Calculated properties

Bi2GaAlO6 in R3, Mg substituting for Bi (site 1 of 2), 1 in 8 by MACE-MPA-0+D3(BJ) (machine-learned potential) => substitution energy -2.01 eV
WMoS2Se2 in P3m1, Sb incorporated on the Se sublattice (next to 3 W), 1 in 8 by HSEsol (remark: doubtful) => net μ_spin per cell 0.500 Bohr magnetons, maximum spin magnetic moment on a single atom 0.080 Bohr magnetons
GaAl2P3 in I-4m2 by DFT-PBEsol => atomic volume 20.3 Å³ per atom
Al12As9SbP2 in Pm, neutral Al vacancy (site 6 of 9), 24-atom cell by DFT-HSE06 (remark: doubtful) => net μ_spin per cell 0.499 Bohr magnetons, maximum spin magnetic moment on a single atom 0.087 Bohr magnetons
LiSbF2Br2 in Pmn21, (100) surface, 5.9 Å film by PBE0@PBE => electron affinity (EA) 3.05 eV
silver subfluoride (Ag2F), C incorporated on the F sublattice, 25% C by DFT (LDA) (remark: doubtful) => D(E) averaged from about 0.4 eV below to about 0.4 eV above EF 0.385 states/eV per atom
ordered Mg0.25Zn0.75O in P3m1, neutral vacancy on the Zn sublattice (site 1 of 3), 32-atom cell by DFT-PBE (remark: doubtful: the moment doesn't fit the electron count, so bands are partly filled on this k-mesh) => net μ_spin per cell 1.763 Bohr magnetons, maximum spin magnetic moment on a single atom 0.330 Bohr magnetons
WMoS2Te2 in Cm, sheet, 2 layers by HSE06@PBE => calculated bandgap energy 1.61 eV
ordered PbSe0.6Te0.4 in C2/m, neutral interstitial Cu atom, 30-atom cell, from the pure elements by DFT-PBEsol => defect formation energy 1.06 eV
Mg2Cd2HgS5 in R3m by DFT-PBEsol => lattice parameter a 4.087 Å, lattice constant c 49.83 Å, density ρ 4.384 g/cc, mean distance to the closest neighbouring atom 2.485 Å, shortest interatomic distance d_min 2.442 Å
Na3In2CoO6 in C2/m, (010) surface, 14.1 Å film by DFT-r2SCAN => ionization energy 4.08 eV
orthorhombic tridymite (silicon dioxide) in C2221 by SevenNet-0 (machine-learned potential) => ΔHf -2.84 eV/atom; vs observed: SiO2 (phase not stated): formation enthalpy -911 kJ/mol, or -3.15 eV/atom